Calculated properties

ScPd4Pt (Cmmm) / r²SCAN / principal component of the electric field gradient at the platinum site -16.4 ×10²¹ V/m² / Pt quadrupolar asymmetry parameter ηQ 0.39
Ba2IrPtSn4 (Amm2) / r²SCAN / principal component of the electric field gradient at the iridium site -10.5 ×10²¹ V/m² / Ir quadrupolar asymmetry parameter ηQ 0.84 / absolute value of the nuclear quadrupole coupling constant of iridium 207 MHz / highest Ir NQR frequency 115 MHz / principal component of the electric field gradient at the platinum site 8.51 ×10²¹ V/m² / Pt quadrupolar asymmetry parameter ηQ 0.99
Mo-Cr-Ni-Ir compound MoCrNiIr (Pmmm, No. 47) / r²SCAN / principal component of the electric field gradient at the iridium site -6.23 ×10²¹ V/m² / Ir quadrupolar asymmetry parameter ηQ 0.08 / absolute value of the nuclear quadrupole coupling constant of iridium 123 MHz / highest Ir NQR frequency 61.5 MHz
Y-Au-Zn compound YAu2Zn4 (Cmmm, No. 65) / r²SCAN / principal component of the electric field gradient at the gold site -16.3 ×10²¹ V/m² / Au quadrupolar asymmetry parameter ηQ 0.14 / absolute value of the nuclear quadrupole coupling constant of gold 216 MHz / highest Au NQR frequency 108 MHz
W-Cr-Co-Ir compound WCrCoIr (Pmmm, No. 47) / r²SCAN / principal component of the electric field gradient at the cobalt site 0.91 ×10²¹ V/m² / Co quadrupolar asymmetry parameter ηQ 0.65 / absolute value of the nuclear quadrupole coupling constant of cobalt 9.29 MHz / principal component of the electric field gradient at the iridium site -5.52 ×10²¹ V/m² / Ir quadrupolar asymmetry parameter ηQ 0.77
Nb-Rh-Pd-Au compound NbRhPdAu (I-4m2, No. 119) / r²SCAN / principal component of the electric field gradient at the gold site -13.7 ×10²¹ V/m² / Au quadrupolar asymmetry parameter ηQ 0.00
strontium lanthanum iridium oxide (SrLaIrO6) (P-31c, No. 163) / r²SCAN / principal component of the electric field gradient at the iridium site 8.61 ×10²¹ V/m² / Ir quadrupolar asymmetry parameter ηQ 0.00 / absolute value of the nuclear quadrupole coupling constant of iridium 170 MHz / highest Ir NQR frequency 85.0 MHz
Zr-Nb-Au compound ZrNbAu (P4/nmm, No. 129) / r²SCAN / principal component of the electric field gradient at the gold site -16.6 ×10²¹ V/m² / Au quadrupolar asymmetry parameter ηQ 0.00 / absolute value of the nuclear quadrupole coupling constant of gold 219 MHz / highest Au NQR frequency 110 MHz
Ba-Pd-Au compound BaPdAu (P-6m2, No. 187) / r²SCAN / principal component of the electric field gradient at the gold site 29.7 ×10²¹ V/m² / Au quadrupolar asymmetry parameter ηQ 0.00 / absolute value of the nuclear quadrupole coupling constant of gold 393 MHz / highest Au NQR frequency 196 MHz
AgAu7Ga2Sn2 (I4/mmm) / r²SCAN / principal component of the electric field gradient at the silver site 0.59 ×10²¹ V/m² / Ag quadrupolar asymmetry parameter ηQ 0.19
Fe-Au-Al compound FeAuAl2 (P4/mmm, No. 123) / r²SCAN / principal component of the electric field gradient at the gold site 18.4 ×10²¹ V/m² / Au quadrupolar asymmetry parameter ηQ 0.00 / absolute value of the nuclear quadrupole coupling constant of gold 243 MHz / highest Au NQR frequency 121 MHz
Y3Ir2PdIn2Sn (Amm2) / r²SCAN / principal component of the electric field gradient at the iridium site 36.3 ×10²¹ V/m² / Ir quadrupolar asymmetry parameter ηQ 0.22 / absolute value of the nuclear quadrupole coupling constant of iridium 715 MHz / highest Ir NQR frequency 361 MHz
Rh-Pt-Ga compound Rh3PtGa (C2/c, No. 15) / r²SCAN / principal component of the electric field gradient at the platinum site -5.36 ×10²¹ V/m² / Pt quadrupolar asymmetry parameter ηQ 0.41
Sc2AuSi3 (Fmmm) / r²SCAN / principal component of the electric field gradient at the gold site 6.38 ×10²¹ V/m² / Au quadrupolar asymmetry parameter ηQ 0.23 / absolute value of the nuclear quadrupole coupling constant of gold 84.4 MHz / highest Au NQR frequency 42.6 MHz
Ba-Ir-Al compound BaIrAl2 (R3m, No. 160) / r²SCAN / principal component of the electric field gradient at the iridium site 28.7 ×10²¹ V/m² / Ir quadrupolar asymmetry parameter ηQ 0.00
IrYAsO (P4/nmm, No. 129) / r²SCAN / principal component of the electric field gradient at the iridium site 6.48 ×10²¹ V/m² / Ir quadrupolar asymmetry parameter ηQ 0.00 / absolute value of the nuclear quadrupole coupling constant of iridium 128 MHz / highest Ir NQR frequency 64.0 MHz
BaIrSb (P213) / r2SCAN+rVV10 / principal component of the electric field gradient at the iridium site 24.5 ×10²¹ V/m² / Ir quadrupolar asymmetry parameter ηQ 0.00
Sr-Ir-Ag compound Sr3IrAg (C2/m, No. 12) / r²SCAN / principal component of the electric field gradient at the iridium site 4.48 ×10²¹ V/m² / Ir quadrupolar asymmetry parameter ηQ 0.66 / absolute value of the nuclear quadrupole coupling constant of iridium 88.4 MHz / highest Ir NQR frequency 47.4 MHz
HfRhPdPt (Pmmm) / r²SCAN / principal component of the electric field gradient at the hafnium site -3.32 ×10²¹ V/m² / Hf quadrupolar asymmetry parameter ηQ 0.60 / absolute value of the nuclear quadrupole coupling constant of hafnium 270 MHz / highest Hf NQR frequency 55.7 MHz
Zr2PtIn (P4/mmm) / r²SCAN / principal component of the electric field gradient at the platinum site -17.4 ×10²¹ V/m² / Pt quadrupolar asymmetry parameter ηQ 0.00
V-Cu-Au compound V2CuAu (P4mm, No. 99) / r²SCAN / principal component of the electric field gradient at the gold site -14.1 ×10²¹ V/m² / Au quadrupolar asymmetry parameter ηQ 0.00
Pd-Cu-Au compound Pd2CuAu (R-3m, No. 166) / r²SCAN / principal component of the electric field gradient at the gold site 2.81 ×10²¹ V/m² / Au quadrupolar asymmetry parameter ηQ 0.00 / absolute value of the nuclear quadrupole coupling constant of gold 37.1 MHz / highest Au NQR frequency 18.6 MHz
magnesium mercury bromide (MgHgBr2) (R-3m, No. 166) / r2SCAN+rVV10 / principal component of the electric field gradient at the mercury site 3.23 ×10²¹ V/m² / Hg quadrupolar asymmetry parameter ηQ 0.00
Mn-Rh-Ir compound MnRh2Ir (P4/mmm, No. 123) / r²SCAN / principal component of the electric field gradient at the rhodium site -1.07 ×10²¹ V/m² / Rh quadrupolar asymmetry parameter ηQ 0.77